Computed values

When P_S in defect chalcopyrite cadmium thiogallate (substituted fraction x = 1/20) is calculated with HSE06@PBE, the theoretical HOMO-LUMO energy gap ΔEHL is 1.683 eV, the net spin magnetization integrated over the cell is 1 Bohr magnetons and the highest spin moment of any atom is 0.282 Bohr magnetons.
When neutral V_K in KZnLaH6 (P3m1) (54-atom supercell, referenced to the pure elements) is calculated with PBEsol, the E_form is 2.02 eV.
When Zn substituting for Ni (4-fold site) in LaNi2As2 (Cmme) (1 in 12) is calculated with AM05, the electronic density of states near the Fermi level (within about 0.4 eV) is 0.441 states/eV per atom.
We ran PBEsol on neutral V_P in aluminium phosphide (I-4m2) ((001) biaxial strain ε = -2%, 32-atom cell, Al-rich limit) and found that its E_form is 2.56 eV.